Simulation summary

At the DFT (r2SCAN) level, Ba₅BiSbO₂ (space group Cm, No. 8) shows a ΔH_mix relative to Ba₅Bi₂O₂ (C2/m) and Ba₅Sb₂O₂ (C2/m) of 0.361 meV atom⁻¹.